Simulation summary

Compound & Symmetry & Method & Electron deformation potential [eV] \\
\hline
Bi$_2$OSe$_2$ & P4/nmm, tetragonal & strained cells' levels (r2SCAN, without spin-orbit coupling) & 5.4 \\
Mo$_3$La$_2$O$_{12}$ & C2/c, monoclinic & strained cells' levels (r2SCAN, without spin-orbit coupling) & 0.9 \\
Ca3Bi2Te6 & R-3m & strained cells' levels (r2SCAN, without spin-orbit coupling) & 3.0 \\